| Compound | Symmetry | System | Functional | Remark | Result |
|---|---|---|---|---|---|
| orthorhombic As5In6P | C222 | (100) in-plane biaxial strain of +1% | GFN1-xTB (tight binding) | - | E(ε) − E(0) 0.812 meV atom⁻¹; ⟨σ∥⟩ (tension positive) 0.475 GPa |
| WRu2Ni3Al4 | P4mm | +1% uniaxial strain along [110] | PET-OMat-S (machine-learned potential) | - | E(ε) − E(0) 0.827 meV atom⁻¹; σ (uniaxial, tension positive) 2.152 GPa |
| PtCu3 | Pm-3m | +3% uniaxial strain along [110], other dimensions held | MACE-MPA-0 (machine-learned potential) | - | E(ε) − E(0) 8.280 meV atom⁻¹; σ (uniaxial, tension positive) 6.452 GPa |
| tetragonal H2I4KRb | I422 | uniaxial [100] strain of +1.5% | DFT (r2SCAN) | - | E(ε) − E(0) 0.346 meV atom⁻¹; σ (uniaxial, tension positive) 0.215 GPa |
| cubic niobium oxide (NbO) | Pm-3m | uniaxial [111] strain of +0.75% | PET-OMAD-S (machine-learned potential) | - | E(ε) − E(0) 0.449 meV atom⁻¹; σ (uniaxial, tension positive) 1.644 GPa |
| rhombohedral Ga | R-3m | -2.25% (0001) biaxial strain, out-of-plane dimension fixed | BEEF-vdW | doubtful | E(ε) − E(0) 7.667 meV atom⁻¹ |
| Pd10SeS7 | P1 | +2% uniaxial strain along [010], other dimensions held | PET-OMat-S (machine-learned potential) | - | E(ε) − E(0) 3.412 meV atom⁻¹; σ (uniaxial, tension positive) 3.117 GPa |
| tetragonal intermetallic Fe3Pt2Pd3 | P-4m2 | +4.5% (001) biaxial strain, out-of-plane dimension fixed | EAM (force field) | - | E(ε) − E(0) 67.30 meV atom⁻¹; ⟨σ∥⟩ (tension positive) 15.94 GPa |
| Ge4Si3C | R3m | +1.5% biaxial strain in the (11-20) plane | PET-OMat-S (machine-learned potential) | - | E(ε) − E(0) 4.672 meV atom⁻¹; ⟨σ∥⟩ (tension positive) 2.515 GPa |
| tetragonal intermetallic Ti5MoCo4 | P4/mmm | (001) in-plane biaxial strain of +0.75% | EAM (force field) | - | E(ε) − E(0) 0.447 meV atom⁻¹; ⟨σ∥⟩ (tension positive) 0.670 GPa |
| tetragonal intermetallic HfTiMoPd | P4mm | +3.6% (001) biaxial strain, out-of-plane dimension fixed | PET-OMat-S (machine-learned potential) | - | E(ε) − E(0) 44.78 meV atom⁻¹; ⟨σ∥⟩ (tension positive) 10.76 GPa |
| Cu2In2Te3S | C2 | +0.8% uniaxial strain along [001] | PET-OMat-S (machine-learned potential) | - | E(ε) − E(0) 0.189 meV atom⁻¹; σ (uniaxial, tension positive) 0.265 GPa |